DFT results

| crystal | space group | functional | remark | result |
|---|---|---|---|---|
| LaPdPtZn2 | Imm2 | r2SCAN | - | unsigned quadrupole coupling constant (QCC) of Pd 46.6 MHz; highest Pd NQR frequency 13.3 MHz |
| Ag5Cl7 | P-1 | r²SCAN+rVV10 | - | enthalpy of formation -0.65 eV/atom |
| PdAu15 | P-6m2 | r2SCAN | metallic, and in good metals electrons carry most of the heat | K/G 6.62; longitudinal wave speed cL 3.19 km s⁻¹; transverse elastic wave velocity vt 1.13 km s⁻¹; average sound velocity 1.28 km s⁻¹; Debye temperature 148 K; κ_min 0.45 W/m-K |
| PaCl4F | I4/m | r²SCAN+rVV10 | - | calculated minimum direct band gap with spin-orbit coupling 2.55 eV |
| Rb2UPuO6 | Fm-3m | r2SCAN | - | calculated bandgap energy 1.00 eV |
| NiMnSnTe3 | Cmcm | r²SCAN+rVV10 | - | calculated E_gap with SO coupling 0.00 eV |
| RbHg2F | Cmcm | HSE06 | - | calculated minimum direct band gap 1.31 eV; calculated E_gap with SO coupling 0.39 eV; calculated minimum direct band gap with spin-orbit coupling 1.24 eV |
| AsPoBr | P3m1 | r²SCAN+rVV10 | - | mean Bader atomic volume of arsenic 21.9 Å^3; mean Bader atomic volume of polonium 33.3 Å^3; mean Bader atomic volume of bromine 32.3 Å^3 |